Computed values

compound	space group	system	method	remark	average electron effective mass [mₑ]	experiment
SnO2	P6222	-	r2SCAN	-	0.36	SnO2 (P42/mnm): electron mass 0.3 m_e (density-of-states)
yttrium oxytelluride	I4/mmm, No. 139	+2% (001) biaxial strain	PBE	-	1.71	-
GeTiO₃	Amm2, No. 38	-	PBEsol+U	doubtful	1.74	-
PbSiCl6	C2	-1.2% uniaxial strain along [100]	RPBE+D3	-	1.83	-
Ga₅AlN₆	Cm, No. 8	-	PBE	-	0.18	-
BaMgS₂	R3̄m, No. 166	-	PW91	-	0.45	-
KBaHfNbO₆	F4̄3m, No. 216	-	PBEsol	-	0.49	-
GaY5N6	Amm2	-	LAK	-	0.35	-
Sr₂HfZrO₆	P4/mcc, No. 124	-	PBEsol	-	0.68	-
Ga₂AlP₃	P3m1, No. 156	-	r2SCAN	-	0.38	-
Ge₂SiN₄	P2₁/m, No. 11	-3% (001) biaxial strain	PBE	-	0.35	-
NaAsSe2	R-3m	-	PBE	-	0.15	-
HfTiO4	P21	-	PBE	doubtful	2.34	-
Sc₂InAlO₆	P6̄m2, No. 187	-	PBEsol	-	0.55	-
KLaTi₂O₆	Fm3̄m, No. 225	-	PBEsol+U	-	0.60	-
GaAlP₂	P3m1, No. 156	-	PBE	doubtful: the k-points may have missed a band edge, or a crossing of bands	0.15	-
tungsten disulfide	P6₃/mmc, No. 194	uniaxial [11̄00] strain of -0.75%	GFN1-xTB (tight binding)	doubtful	0.83	-
Ga3AlP3Sb	Pmm2	-	r2SCAN+D3(BJ)	doubtful	0.33	-
BaAlSiH	P3m1	-0.5% biaxial strain in the (0001) plane	PBE	-	0.29	-
TiO2	P3121	+1% uniaxial strain along [0001], other dimensions held	WC	-	1.14	unstrained TiO2 (anatase, I41/amd): electron mass 1 m_e (single crystal)
rubidium tin bromide	Pm3̄m, No. 221	+1% (111) biaxial strain	PBEsol	doubtful: the gap is so narrow that the bands may be inverted	0.06	-
Na2Zn2CSe	P4mm	+2.4% uniaxial strain along [001], other dimensions held	vdW-DF-cx	-	0.12	-
CdZn₃Se₄	Pmm2, No. 25	+1.2% (100) biaxial strain	PBE+D3	-	0.07	-
orthorhombic MgGeN2	Pna21	+2% uniaxial strain along [010]	PBE	-	0.24	-
cubic lithium bismuthide	Fm3̄m, No. 225	-	PBEsol	-	0.35	-
SiGe	Imm2, No. 44	uniaxial ε_[100] = +1.6%, ε_⊥ = 0	PW91	-	0.27	-
In₃GaSe₃S	P3m1, No. 156	-	PBE+D3	-	0.09	-
WMoS2Se2	Pm	-1.5% biaxial strain in the (001) plane, other dimensions held	r2SCAN	doubtful	0.52	-
Ba₂TiSnO₆	P4/mmm, No. 123	uniaxial [001] strain of +1.2%	r2SCAN	doubtful	0.72	-
Ca₂TiZrO₆	P4/mmm, No. 123	-	PBE	-	0.62	-
Cs₃NbO₈	I4̄2m, No. 121	-	r2SCAN	-	2.17	-
SnSi7C8	Pm	+4.5% shear strain between [010] and [001]	PBEsol	-	0.35	-